{"formula": "SiI₃OC(CH₃)(CHC(CH₃)(O))(a) → acac(a) + SiI₃(a) on CoSi₂ (110) with Co/Si termination", "case": "acac: acetylacetonate", "xc": "rev-vdW-DF2", "remark": "a lower path, on which other bonds change too, may exist", "r(O···Si) of the scissile bond in the transition structure [Å]": 2.01, "imaginary frequency of the transition state (magnitude, rigid slab) [1/cm]": 61, "Bader charge on the adsorbate in the transition state (net) [e]": -2.05, "zero-point energy correction to the forward activation energy [eV]": -0.05}